According to CCSD(T)-corrected RPA+rSE//r²SCAN+rVV10, SiH4 on the α-cristobalite SiO2(101) facet with 4.9 Si–CH3 moieties per nm² (coverage 0.61 × 10¹⁴ cm⁻², molecular state) (remark: not checked against measurements) has an adsorbate binding energy Eb (more negative = stronger binding) of -0.15 eV. According to rev-vdW-DF2//r²SCAN+rVV10, AlMe2Cl adsorbed on bare bixbyite In2O3(111) (coverage 0.56 × 10¹⁴ cm⁻², molecular state) (remark: not checked against measurements; counts from the monomer, though the vapour can be largely dimers) has an adsorbate binding energy Eb (more negative = stronger binding) of -2.68 eV. At the vdW-DF2 level, (benzene)(1,3-cyclohexadiene)ruthenium adsorbed on Co(0001), with a full layer of H in fcc hollows (coverage 1.19 × 10¹⁴ cm⁻², molecular state) (remark: not checked against measurements) shows an adsorbate binding energy Eb (more negative = stronger binding) of -0.62 eV. According to rev-vdW-DF2//r²SCAN+rVV10, hexafluoroacetylacetone (enol) adsorbed on amorphous HfO2 with 6.7 OH per nm² (coverage 0.84 × 10¹⁴ cm⁻², molecular state) (remark: not checked against measurements; one small patch, and a learned potential made the glass; at best metastable, as a reacted form is lower in r2SCAN+rVV10; a bond of the surface opens) has an adsorbate binding energy Eb (more negative = stronger binding) of -0.91 eV. At the rev-vdW-DF2 level, MoO2 adsorbed on Mo(321) (remark: this method missed its lab check) shows an adsorption energy ΔE_ads (exothermic negative) of -7.70 eV and a ΔEf (vs. Mo(s), H2O(g), H2(g)) of -3.42 eV. According to optB88-vdW//rev-vdW-DF2, Al(CH3CH(CH2)CH3)2(dmap) adsorbed on Al/Ni-terminated NiAl(110) (dmap: 1-dimethylamino-2-propoxide) (remark: the same calculation in rev-vdW-DF2 missed its lab check) has an adsorption energy ΔE_ads (exothermic negative) of -2.03 eV and a reaction energy of formation from solid aluminum and the gases CH4, H2O, NH3 and H2 of 5.71 eV. According to rev-vdW-DF2, surface-bound WO2 on silicon-terminated tetragonal WSi2(112) (remark: this method missed its lab check; the surface itself rearranges) has an adsorption energy ΔE_ads (exothermic negative) of -5.90 eV and a ΔEf (vs. W(s), H2O(g), H2(g)) of -1.58 eV. According to RPBE-D3//r²SCAN+rVV10, CF3 on an unpassivated Ge(100) wafer surface, p(2×2) with buckled dimers (coverage 0.78 × 10¹⁴ cm⁻², molecular state) (remark: the same calculation in r2SCAN+rVV10 missed its lab check) has an adsorbate binding energy Eb (more negative = stronger binding) of -1.98 eV. According to rev-vdW-DF2//r²SCAN+rVV10, pyrrole adsorbed on diamond(100)-(2×1), with one H on each dimer atom (coverage 0.99 × 10¹⁴ cm⁻², molecular state) (remark: not checked against measurements) has an adsorbate binding energy Eb (more negative = stronger binding) of -0.32 eV. At the r²SCAN+rVV10 level, SiCl2 adsorbed on Si(100)-(2×1), with one Cl on each dimer atom (coverage 0.85 per nm², intact) (remark: not checked against measurements; at best metastable, as a reacted form is lower in r2SCAN+rVV10) shows an adsorbate binding energy Eb (more negative = stronger binding) of -0.28 eV. At the rev-vdW-DF2 level, CF2 adsorbed on bare Cu(111) (coverage 1.14 per nm², intact) (remark: the same calculation in r2SCAN+rVV10 missed its lab check) shows an adsorbate binding energy Eb (more negative = stronger binding) of -1.43 eV. According to RPBE//rev-vdW-DF2, TiI3 adsorbed on Si-terminated C54-TiSi2(111) (remark: the same calculation in rev-vdW-DF2 missed its lab check) has an adsorption energy ΔE_ads (exothermic negative) of -1.29 eV and a ΔEf (vs. Ti(s), HI(g), H2(g)) of -3.88 eV. According to ωB97M-V//r²SCAN+rVV10, hydroxylated α-Al2O3(0001) (15.3 bridging OH per nm²) with adsorbed OsO4 (coverage 0.73 × 10¹⁴ cm⁻², molecular state) (remark: not checked against measurements) has an adsorbate binding energy Eb (more negative = stronger binding) of -0.63 eV. At the vdW-DF2 level, trimethyl(pyrrolidino)silane adsorbed on TiN(111), with a full layer of NH in the places of the next N (coverage 1.08 × 10¹⁴ cm⁻², molecular state) (remark: not checked against measurements; an idealized termination) shows an adsorbate binding energy Eb (more negative = stronger binding) of -0.69 eV. According to rev-vdW-DF2, NHNH/ε-TaN(10-11) (N-terminated surface) (remark: this method missed its lab check) has an adsorption energy ΔE_ads (exothermic negative) of -4.55 eV and a formation energy referenced to gas-phase NH3 and H2 of -1.30 eV. At the HSE06-D3//r²SCAN+rVV10 level, SF6 adsorbed on bare monoclinic ZrO2(-111) (coverage 0.75 per nm², intact) (remark: not checked against measurements) shows an adsorbate binding energy Eb (more negative = stronger binding) of -0.40 eV. At the ωB97M-V//r²SCAN+rVV10 level, BuOH adsorbed on hydroxylated anatase TiO2(001), with 4.7 terminal OH per nm² (coverage 0.78 × 10¹⁴ cm⁻², molecular state) (remark: not checked against measurements; the real surface's reconstruction is left out) shows an adsorbate binding energy Eb (more negative = stronger binding) of -1.06 eV. According to r²SCAN+rVV10, CF adsorbed on bare RuAl(110) (coverage 1.00 per nm², intact) (remark: this method missed its lab check; at best metastable, as a reacted form is lower in r2SCAN+rVV10) has an adsorbate binding energy Eb (more negative = stronger binding) of -5.39 eV. At the rev-vdW-DF2 level, Si3H8 adsorbed on Ni/Si-terminated NiSi(111) (remark: this method missed its lab check; some starts fell apart, so it may be short-lived) shows an adsorption energy ΔE_ads (exothermic negative) of -0.60 eV and a formation energy referenced to gas-phase SiH4 and H2 of -0.44 eV. According to r²SCAN+rVV10, HCl adsorbed on Ru(0001)-(2×2)-O with 0.25 ML O in hcp hollows (coverage 0.99 × 10¹⁴ cm⁻², molecular state) (remark: not checked against measurements; at best metastable, as a reacted form is lower in r2SCAN+rVV10) has an adsorbate binding energy Eb (more negative = stronger binding) of -0.74 eV. At the RPBE//rev-vdW-DF2 level, CH3OH adsorbed on Co/Si-terminated CoSi(100) (remark: the same calculation in rev-vdW-DF2 missed its lab check) shows an adsorption energy ΔE_ads (exothermic negative) of -0.27 eV and an E_f [CH4(g)/H2O(g)/H2(g) reference] of 1.02 eV. At the optB88-vdW//rev-vdW-DF2 level, CO2 adsorbed on Si-terminated hexagonal MoSi2(10-11) (remark: the same calculation in rev-vdW-DF2 missed its lab check) shows an adsorption energy ΔE_ads (exothermic negative) of -0.61 eV and an E_f [H2O(g)/CH4(g)/H2(g) reference] of 1.26 eV. According to RPBE-D3//r²SCAN+rVV10, MoO2Cl2* on β-Ga2O3(010) fluorinated with 2.9 on-top and 8.7 bridging F per nm² (coverage 0.73 × 10¹⁴ cm⁻², molecular state) (remark: not checked against measurements; the surface is metastable, as it has a lower form) has an adsorbate binding energy Eb (more negative = stronger binding) of -0.97 eV. According to r²SCAN+rVV10, HfCl4 on Pt(111) bearing a (2×2) quarter layer of O at fcc sites (coverage 0.94 × 10¹⁴ cm⁻², molecular state) (remark: not checked against measurements; a bond of the surface opens) has an adsorbate binding energy Eb (more negative = stronger binding) of -2.08 eV. At the RPA@PBEsol//r²SCAN+rVV10 level, AlMe2Cl adsorbed on Si0.5Ge0.5(100)-(2×1), with one H on each dimer atom (coverage 0.82 × 10¹⁴ cm⁻², molecular state) (remark: not checked against measurements; one random arrangement of the alloy; counts from the monomer, though the vapour can be largely dimers) shows an adsorbate binding energy Eb (more negative = stronger binding) of -0.52 eV. At the RPBE//rev-vdW-DF2 level, atomic Cl coadsorbed with a pre-existing O adlayer (10.8 atoms nm⁻²) on Si-terminated CoSi2(111) (A = 1.12 nm²) (remark: the same calculation in rev-vdW-DF2 missed its lab check on clean surfaces; the surface itself rearranges; the layer rearranges into a lower form than its reference; the layer has a lower arrangement that the search missed; may include a further rebuilding of the surface) shows an adsorption energy ΔE_ads (exothermic negative) of -3.32 eV and a shift in adsorption energy vs. the clean surface (positive if weaker) of -0.57 eV. At the RPBE-D3//r²SCAN+rVV10 level, HBr on 4H-SiC(0001) terminated by one OH group per surface Si atom (coverage 1.02 × 10¹⁴ cm⁻², molecular state) (remark: not checked against measurements; an idealized termination) shows an adsorbate binding energy Eb (more negative = stronger binding) of -0.28 eV. At the r²SCAN+rVV10 level, CO on the bare InP(110) surface (coverage 0.68 × 10¹⁴ cm⁻², molecular state) (remark: this method missed its lab check) shows an adsorbate binding energy Eb (more negative = stronger binding) of -0.40 eV. At the r²SCAN+rVV10//rev-vdW-DF2 level, CH3 adsorbed on Al-terminated θ-CuAl2(001) precovered with 2.2 acac per nm² (1.83 nm² cell, acac: acetylacetonate) (remark: the same calculation in rev-vdW-DF2 missed its lab check on clean surfaces; the surface itself rearranges; the layer rearranges into a higher form than its reference, and a lower one may exist; the layer has a lower arrangement that the search missed) shows an adsorption energy ΔE_ads (exothermic negative) of -2.14 eV. At the RPA@PBEsol//r²SCAN+rVV10 level, AlMe3 adsorbed on bare AlN(10-10) (coverage 1.08 × 10¹⁴ cm⁻², molecular state) (remark: not checked against measurements; counts from the monomer, though the vapour can be largely dimers; at best metastable, as a reacted form is lower in r2SCAN+rVV10) shows an adsorbate binding energy Eb (more negative = stronger binding) of -2.65 eV. At the RPBE//rev-vdW-DF2 level, WOF3 adsorbed on W(110) (remark: the same calculation in rev-vdW-DF2 missed its lab check) shows an adsorption energy ΔE_ads (exothermic negative) of -3.29 eV and an E_form using solid W and HF, H2O and H2 gases as references of -3.46 eV. At the RPA+rSE@PBEsol//r²SCAN+rVV10 level, TiCl4 adsorbed on hydroxylated wurtzite ZnO(10-10), with 3.0 terminal OH, 3.0 bridging OH and 3.0 H2O per nm² (coverage 0.75 per nm², intact) (remark: not checked against measurements; partly dissociated, with a bond stretched by over 18%; a bond of the surface opens) shows an adsorbate binding energy Eb (more negative = stronger binding) of -1.86 eV.